Mg4Ga4PN3 [I4mm] | BEEF-vdW (remark: doubtful: the cell and its end members may not have kept one structure) | formation energy referenced to the P4/nmm phases of MgGaN and MgGaP: 90.58 meV/atom